Compound  Space group  Case  Functional  Remark  Result
(3NH₂ + NH₃)/AlN(0001) with one adsorbate on each top-layer Al  -  Cl atom (in ClF, which has no bond to the surface; bonded to F; accepting 2 H bonds from N) of reacted ClF3 (split into ClF2 (with no bond to the surface) and F (on H)), coverage 1.00 × 10¹⁴ cm⁻²  r2SCAN on r2SCAN+rVV10 geometries  the slab has an unscreened polarization field; other products may be lower  atoms-in-molecules (AIM) charge on Cl in the ground state 0.30 e
zinc-blende GaAs  F-43m  Si on As's site next to a vacancy of Ga, net spin 0 μB at charge 0 and 1 μB at charge -1  HSE06 hybrid DFT  it has rearranged away from the named sites; the same atoms are lower as another defect; one charge is never the lowest (negative U); such energies were too low in their lab check  vertical PL energy, conduction band electron captured by the defect at q = 0 0.11 eV; vertical photoionization energy for hole emission from charge state 0 1.24 eV
van der Waals stack of 3 InSe monolayers in AbbA-BccB-CaaC registry  -  site order: bottom to top, uppercase = anion  optB86b-vdW  not checked against measurements; sensitive to the choice of valence shells  per-interface interlayer cohesive energy 18.84 meV/Å²
amorphous mixed oxide of indium, gallium and zinc in the atomic proportions 4:1:1  -  In atom (bonded to 5 O at 2.12 to 2.22 Å), pristine structure from quench run 7  r2SCAN meta-GGA  such values missed their lab check, which had only other elements; a learned potential made the glass  C_Q(¹¹⁵In) 121 MHz; quadrupolar asymmetry parameter ηQ 0.73